At the HSE06-D3(BJ)//r2SCAN+rVV10 level, the etch step (*Si)GeF3 + HF(g) → *SiH + GeF4(g) (HF breaking the last Ge-Si back bond; once the site has reacted with 2 F2; Ge in place of the reacting Si atom) on Si(100)-(2×1) surface with every surface dimer terminated by one F per atom (periodic surface cell, 1.18 nm² in area) (remark: r2SCAN+rVV10 missed its lab check on barriers) shows an activation energy from the adsorbed state of 2.23 eV, a transition-state energy relative to the separated reactants of 1.94 eV, a backward barrier from the adsorbed product state of 2.26 eV and a largest cumulative energy rise from any state to a later one on the reaction and desorption pathway of 2.23 eV. According to transition-state theory on rev-vdW-DF2//r2SCAN+rVV10, bis(dimethylamino)dimethylsilane adsorbed on amorphous HfO2 with 6.7 OH per nm² (1.19 nm² cell) (remark: not checked against measurements; one patch of a glass that a learned potential made) has an Arrhenius activation energy for molecular desorption (250 °C) of 0.82 eV, a decadic logarithm of the molecular desorption rate constant in s⁻¹ at 150 °C of 10.1 and a decadic logarithm of the molecular desorption rate constant in s⁻¹ at 250 °C of 12.0. At the HSE06 on r2SCAN geometries level, an O atom (neighbours Zn at 1.86 Å (which has 3 O), Zn at 1.88 Å (3 O), Zn at 1.97 Å (4 O); 2.98 Å from the defect) at an O vacancy (charge +1; the missing O was bonded to 4 Zn; nearest metals Zn at 1.9 Å, Zn at 2.0 Å, Zn at 2.3 Å, Zn at 2.5 Å and Zn at 2.6 Å) in amorphous In-Ga-Zn oxide (In:Ga:Zn = 1:3:6) (remark: not checked against measurements; a learned potential made the glass; it may ionize in a larger cell; this form is never the stable one in HSE06) shows a ¹⁷O Fermi contact term of -62.7 MHz, a smallest-magnitude principal value of the ¹⁷O hyperfine tensor of -56.4 MHz, a ¹⁷O hyperfine principal value (intermediate in magnitude) of -56.8 MHz and an oxygen-17 principal hyperfine parameter A of largest magnitude of -75.0 MHz. At the ωB97M-V//PBE0-D3(BJ) level, the gas-phase reaction [Ta(NMe2)5]2 → 2 Ta(NMe2)5 (remark: not checked against measurements; the dimer is a loose pair) shows a 298 K dissociation enthalpy of 29.5 kJ mol⁻¹, a ΔG_r at 298 K and 1 bar of -26 kJ mol⁻¹, a ΔG_r at 500 K and 1 bar of -68 kJ mol⁻¹ and a ΔG_r at 700 K and 1 bar of -109 kJ mol⁻¹. According to r2SCAN+rVV10, CaTiO3 (perovskite, 8 f.u. cell, 5 Zr in place of Ti) (stress-free P1 structure, one SQS configuration) (remark: not checked against measurements) has a calculated band gap E_g of 3.42 eV. At the r2SCAN with HSE06 band edges level, W_i in sapphire (Al2O3) (remark: a lower state may be missing; spin-orbit coupling matters here, and is left out; less sure for a partly filled d or f shell; the host's gap may be too narrow) shows an E(2+/+) - E_VBM of 5.53 eV, an E_CBM - E(2+/+) of 2.58 eV, an E(+/0) - E_VBM of 6.31 eV, an E_CBM - E(+/0) of 1.80 eV, an E(0/2-) - E_VBM of 7.22 eV and an E_CBM - E(0/2-) of 0.89 eV. At the RPBE//rev-vdW-DF2 level, NO-covered Mo/Si-terminated tetragonal MoSi2(110) (slab area 1.25 × 10⁻¹⁴ cm² per cell) (remark: not checked against measurements; the surface itself rearranges) shows a mean energy of adsorption per adsorbed species at 12.0 nm⁻² (more negative = stronger binding, zero = unbound) of -0.99 eV. According to HSE06 + Boltzmann transport with a constant mean free path, Zr3Cu4Ge2 (P-62m) (r2SCAN structure) (remark: not checked against measurements) has a transverse ordinary magnetoresistance Δρ/ρ_0 (three-axis mean, B × mean free path = 100 T·nm) of 2.5 %, a transverse ordinary magnetoresistance Δρ/ρ_0 (three-axis mean, B × mean free path = 1000 T·nm) of 77 %, a longitudinal orbital MR (three-axis average, field × mean free path = 100 T nm) of 0.79 % and a longitudinal orbital MR (three-axis average, field × mean free path = 1000 T nm) of 10 %. At the r2SCAN+rVV10 level, one Y atom on free-standing graphene with a four-atom hole (one C and its three neighbours) (where it lands) shows a Bader partial charge of yttrium of 1.50 e, an atomic moment of yttrium by Hirshfeld analysis of 0.81 μ_B, a net spin moment of 1 μ_B and a nearest-neighbor Y–C distance of 2.56 Å. According to DD-PBE0 on HSE06 geometries, Ta_i in β-Si3N4 (charge +3, spin 1, about S6 symmetry, nucleus: N with 3 Si at 1.72 to 1.75 Å, 3.25 Å from the atom with the most spin, mean of 6 alike) has a ¹⁴N isotropic hyperfine coupling constant of 0.88 MHz, a ¹⁴N anisotropic hyperfine constant b (A∥ = a + 2b) of 0.44 MHz, a ¹⁴N NQCC of -2.07 MHz and a net unpaired spin inside the atomic Voronoi polyhedron of 0.017 electrons. According to rev-vdW-DF2//r2SCAN+rVV10, the reaction 1/2 O2(g) → O(surface) on H-passivated Si0.5Ge0.5(100)-2×1 (1 H/dimer atom) at an added O coverage of 3.3 atoms nm⁻² (periodic surface cell, 1.23 nm² in area) (remark: r2SCAN+rVV10 missed its lab check on metals; a rebuilt layer, which a real surface needn't reach; one random arrangement of the alloy) has a ΔE_r averaged over coverage from 0 to this value of -3.66 eV and a coverage-averaged reaction energy, 1.6 nm⁻² → this coverage of -3.82 eV. According to optB88-vdW//rev-vdW-DF2, the loss of one H atom from adsorbed AlH(CH3)2Br to the Al/Sc-terminated Al3Sc(111) surface, leaving Al(CH3)2Br* and H* (remark: this method puts whole depositions too far uphill) has a ΔE of reaction with adsorbates at infinite separation of -0.21 eV.